First-principles data

compound; space group; method; result
C30H8F10N4; P-1, no. 2; r2SCAN; r2SCAN gap without the coupling 1.33 eV
VEuSrO2Br2; I4mm, no. 107; r²SCAN+U; "field gradient Vzz (Sr) 3.53 ×10²¹ V/m²; field gradient's asymmetry (Sr) 0.00; quadrupole coupling size (Sr) 26.0 MHz; highest NQR line (Sr) 4.34 MHz; field gradient Vzz (Eu) 9.05 ×10²¹ V/m²; field gradient's asymmetry (Eu) 0.02"
ordered Cs1.5K0.5TlBr3; C2/m, no. 12; HSE06; "theoretical least direct gap 4.42 eV; theoretical band gap with spin-orbit coupling 4.18 eV; theoretical least direct gap with spin-orbit coupling 4.20 eV"
BaPt(PO4)2; C2/m; r2SCAN; "electrons per atom (filled shells, O 2p) 5.0; band centre from the valence band top (filled shells, O 2p) -3.78 eV"